{"compound": "β-Ga2O3", "space_group": "C2/m", "system": "Fe on Ga's site next to Zn on Ga's site, charge +1, spin 3/2, on the Ga site with 4 O at a mean 1.84 Å and the Ga site with 6 O at a mean 2.00 Å, about C1 symmetry", "method": "HSE06", "remark": "the ground state is unsure", "net spin on all the Fe atoms [electrons]": 2.76, "net spin on all the Ga atoms [electrons]": 0.03, "net spin on all the O atoms [electrons]": 0.21, "net spin on all the Zn atoms [electrons]": 0.01}
{"compound": "Si0.5Ge0.5(100)-(2×1), with one Cl on each dimer atom", "system": "etch step (*Ge)2(*GeCl)SiCl + Cl2(g) → (*Ge)(*GeCl)SiCl2 + *GeCl (Cl2 breaking the Si-Ge back bond), at the Si that starts bonded to Cl at 2.04, Ge at 2.38, Ge at 2.39 and Ge at 2.46 Å, whose 2.39 Å bond breaks, 1.22 nm² cell", "method": "HSE06-D3(BJ)//r2SCAN+rVV10", "remark": "its k-points omit Γ, so the gap may be too wide; one random arrangement of the alloy", "calculated gap of the thin slab with its surface states (before the step) [eV]": 1.89, "highest occupied level of the slab (before the step, relative to vacuum) [eV]": -6.60, "lowest unoccupied level of the slab (before the step, relative to vacuum) [eV]": -4.70, "calculated gap of the thin slab with its surface states (after the step, with any gaseous product gone) [eV]": 1.97, "highest occupied level of the slab (after the step, with any gaseous product gone, relative to vacuum) [eV]": -6.62, "lowest unoccupied level of the slab (after the step, with any gaseous product gone, relative to vacuum) [eV]": -4.65}
{"compound": "NF3 adsorbed on α-cristobalite SiO2(101) with 4.9 F per nm²", "system": "coverage 0.61 per nm², intact", "method": "r2SCAN+rVV10", "net Bader charge on the adsorbate [e]": 0.00, "vacuum level shift on adsorption [eV]": -0.01}
{"compound": "SiH3SiHSiH3 on O-precovered (12.3 O/nm²) Ru/Si-terminated CsCl-type RuSi(110)", "system": "supercell area of 0.97 nm²", "method": "r2SCAN+rVV10//rev-vdW-DF2", "remark": "the same calculation in rev-vdW-DF2 missed its lab check on clean surfaces; the surface itself rearranges; the layer rearranges into a lower form than its reference; the search may have missed a lower arrangement of the layer; may include a further rebuilding of the surface", "formation energy (against SiH4(g) and H2(g)) [eV]": -0.89}
{"compound": "an O vacancy with added H near the interface of HfO2/SiO2 on Si(001) (model 2)", "system": "2.6 Å into the amorphous SiO2 from interface 1, the upper (001) face of Si against SiO2", "method": "TASK", "remark": "one site in one model; the same calculation in HSE06 missed its lab check", "transition level above valence band of Si (+1/0) [eV]": 0.01, "transition level above valence band of Si (0/-1) [eV]": 0.99}
{"compound": "α-quartz GeO2", "space_group": "P3_121", "system": "(Y_{Ge} + Y_{Ge}) complex, charge -1, spin 1/2, about C1 symmetry, nucleus: O with 2 Ge at 1.74 to 1.75 Å, 2.65 Å from the atom with the most spin", "method": "r2SCAN on HSE06 geometries", "remark": "this charge is never the stable one; in a test radical the isotropic part was over 25% off the all-electron value", "isotropic ¹⁷O hyperfine coupling a [MHz]": -3.32, "axial ¹⁷O hyperfine coupling b (A∥ = a + 2b) [MHz]": -7.51}
{"compound": "adsorbate-free Mo(110) surface", "system": "ordered monolayer of the thiol C11H25NS (R-SH → RS* + ½ H2, R = 11-aminoundecyl), Γ = 4.77 molecules nm⁻², 1/cell", "method": "r2SCAN+rVV10 on rev-vdW-DF2 geometries", "remark": "this kind of calculation missed its lab check; such changes were mostly too negative", "change in work function on coating [eV]": -2.27}
{"compound": "elementary reaction cyclo[C(CH3)N(CH3)SiH2N(CH3)]_ads → cyclo[C(CH3)N(CH3)SiHN(CH3)]_ads + H_ads over Ni/Si-terminated NiSi(010) (axis setting b < a < c)", "method": "rev-vdW-DF2", "remark": "not checked against measurements", "reaction energy (each species adsorbed separately) [eV]": -0.31}
{"compound": "YSi", "space_group": "Cmcm", "system": "randomly placed Si vacancies, 6.2 per 100 lattice sites, or 12% of the Si sites, begun with parallel moments", "method": "PBEsol", "remark": "relaxed without spin", "density [g/cm³]": 4.49, "volume change from the perfect crystal with as many sites (uncertain by 0.5 points or more) [%]": -0.3}
{"compound": "baddeleyite-type HfO2", "system": "(Lu_{Hf} + Sn_{Hf}) complex, charge +1, spin 1, about C1 symmetry, nucleus: Sn with 6 O at 2.00 to 2.14 Å, part of the defect, 4.49 Å from the atom with the most spin", "method": "DD-PBE0 on HSE06 geometries", "remark": "the isotropic part lacks core polarization", "isotropic ¹¹⁹Sn hyperfine coupling a [MHz]": 52.6, "axial ¹¹⁹Sn hyperfine coupling b (A∥ = a + 2b) [MHz]": 3.04}
{"compound": "isolated slab with 6 metal-atom layers built from bulk P21/c ZrO2 in the (-111) orientation", "system": "2 × H2O on each surface, 2 Al replacing Zr with 1 O vacancy per 44 Å², dopants in cation layer 1", "method": "r2SCAN+rVV10", "remark": "this method missed its lab check; includes a lasting rearrangement of the host", "segregation energy from the film's middle (negative if favorable) [eV per Al]": -1.099}
{"compound": "interstitial Cl in amorphous Ga-Zn oxide (Ga:Zn = 5:1)", "system": "at a site where it rests at charge -1 as a chloride ion, with Cl bonded to Zn at 2.35 Å, Ga at 2.52 Å, Fermi level at the conduction band minimum, against ½Cl2", "method": "HISS", "remark": "a learned potential made the glass; not checked against measurements; one site in one model; includes a lasting rearrangement of the glass", "formation energy (charge -1) [eV]": -1.49}
{"compound": "a shorted capacitor of polar (Pca21) ZrO2 (111) between Ru(0001) electrodes", "system": "6 cation planes thick, hcp Ru strained to fit the film, abrupt single-domain model, polarization counted from cubic fluorite, polarized from bottom to top, with one O vacancy just above cation plane 4 from the bottom (by its place in the cubic fluorite), on a site that is fourfold in the bulk, one per 46 Å², neutral cell, planes counted from the interface that the polarization points away from", "method": "r2SCAN+rVV10", "remark": "not checked against measurements", "out-of-plane polar cation-anion offset in cation plane 1 [Å]": 0.16, "out-of-plane polar cation-anion offset in cation plane 2 [Å]": 0.19, "out-of-plane polar cation-anion offset in cation plane 3 [Å]": 0.18, "out-of-plane polar cation-anion offset in cation plane 4 [Å]": 0.18, "out-of-plane polar cation-anion offset in cation plane 5 [Å]": 0.21, "out-of-plane polar cation-anion offset in cation plane 6 [Å]": 0.26}
{"compound": "TiO2-terminated tetragonal SrTiO3(001), initially bare, with 5.0 O per nm² each replaced by 2 F", "system": "reaction O(surface) + 2 HF(g) → 2 F(surface) + H2O(g), 1.21 nm² supercell", "method": "rev-vdW-DF2//r2SCAN+rVV10", "remark": "not checked against measurements; a rebuilt layer, which a real surface needn't reach; the slab may be too thin", "mean reaction energy (from zero up to this coverage) [eV]": -2.17, "mean reaction energy (from 2.5 per nm² up to this coverage) [eV]": -2.05}
{"compound": "a-In-Ga-O (In:Ga = 1:2) containing an H_i defect", "system": "180-atom cell, configuration 1", "method": "r2SCAN + transition-state theory", "remark": "a learned potential made the glass; the activation energy is too high, to judge by measurements", "log10 of the defect's diffusivity in cm²/s (charge +1, at 100 °C)": -19.3, "log10 of the defect's diffusivity in cm²/s (charge +1, at 200 °C)": -15.5, "log10 of the defect's diffusivity in cm²/s (charge +1, at 300 °C)": -13.1, "log10 of the defect's diffusivity in cm²/s (charge +1, at 400 °C)": -11.3}
{"compound": "clean Si(001)-2×1", "system": "band of the Si-B stretch of BH2 bonded to Si and Sn (one mode per cell) at the reacting site after the step BH3(g) → BH2* + H* (at the two atoms of one dimer (bare Si and bare Sn)), 2.4 nm² cell", "method": "rev-vdW-DF2", "remark": "the product may have lower forms", "mean length of the stretching bonds [Å]": 2.079}
{"compound": "CO2 adsorbate on a clean wurtzite ZnO(10-10) slab", "system": "non-dissociative adsorption, θ = 0.75 nm⁻²", "method": "HSE06-D3//r2SCAN+rVV10", "adsorption energy (negative if bound) [eV]": -1.30}
{"compound": "chlorine-terminated germanium (100) in the 2×1 reconstruction (one Cl at each end of every dimer)", "system": "one impact of a neutral 25 eV Ar atom, perpendicular incidence, target point 0.1 Å from the highest Ge, line 0.70 Å from Cl lying 2.0 Å above the top and 0.10 Å from Ge lying at the top, substrate at 0 K, snapshot at the projectile's force maximum", "method": "r2SCAN molecular dynamics", "remark": "one trajectory, not a mean", "force on the projectile [eV/Å]": 29.4, "distance from the projectile to the nearest Cl atom [Å]": 1.66, "depth of the projectile (below the host's highest atom, negative above it) [Å]": -3.22, "kinetic energy of the projectile [eV]": 8.60}
{"compound": "bare (0001) face of beta-Si3N4", "system": "surface N atom (bonded to 2 Si, and to Si of the adsorbate; 0.2 Å below the adsorbate-free surface's top heavy atom) beside intact adsorbed SiH2(NEt2)2, at a coverage of 0.67/nm²", "method": "r2SCAN on r2SCAN+rVV10 geometries", "remark": "the surface is metastable, as it has a lower form; partly dissociated, with a bond stretched by over 18%; at best metastable, as a reacted form is lower", "Bader charge of N (ground state) [e]": -2.30, "Bader charge of N (with the core hole, counting its charge) [e]": -1.72}
{"compound": "regular Zr-O bond near the interface of orthorhombic Hf0.5Zr0.5O2(100) on amorphous SiO2", "system": "0.6 Å into the orthorhombic Hf0.5Zr0.5O2 from interface 1, total charge 0, reaction: Zr-O + H2O → Zr-OH + H-O", "method": "RPBE", "remark": "one path at one site in one model; not checked against measurements", "reaction energy (final less initial state) [eV]": -0.33}
{"compound": "decomposition of SiHCl3* to SiHCl2* + Cl* on the Co/Si termination of CoSi(100) in the presence of preadsorbed cobalt (20.5 atoms/nm²)", "system": "supercell area of 1.17 nm²", "method": "RPBE//rev-vdW-DF2", "remark": "further bonds break past the saddle", "energy of the transition state relative to the gas-phase reactant [eV]": 0.89}
{"compound": "H interstitial close to the Ge(001)/HfO2 interface", "system": "depth 5.3 Å into Ge measured from interface 2, the lower Ge(001) face facing HfO2, 2 Ge bonding partners at charge +1, 1 Ge at charge -1", "method": "HISS", "remark": "one site in one model; a metastable level in HSE06; the same calculation in HSE06 missed its lab check", "transition level above valence band of Ge (0/-1) [eV]": 0.51}
{"compound": "reaction WO2Cl2(g) + 3/2 N2H4(g) → W(s) + 3/2 N2(g) + 2 HCl(g) + 2 H2O(g)", "method": "optB88-vdW//rev-vdW-DF2", "remark": "this method missed its lab check, putting depositions too far uphill", "electronic reaction energy [eV]": 0.64, "reaction free energy with each gas at 1 bar (200 °C) [eV]": -1.64, "reaction free energy with each gas at 1 bar (300 °C) [eV]": -2.04, "reaction free energy with each gas at 1 bar (400 °C) [eV]": -2.44}
{"compound": "polar orthorhombic HfO2 (space group 29) with cation-site In at 6.25% and compensating O vacancies on 1.56% of the O sublattice", "system": "(001) film with εxx = εyy = +2% in the film plane, one Hf30In2O63 SQS supercell, homogeneous reversal, former spacer layers carrying the polarization afterwards and former polar layers acting as spacers", "method": "r2SCAN+rVV10", "remark": "this method missed its lab check; the path passes a structure below both polar states; real films switch at far lower fields", "intrinsic coercive field from the path's steepest slope (forward) [MV/cm]": 29.5, "intrinsic coercive field from the path's steepest slope (backward) [MV/cm]": 37.1}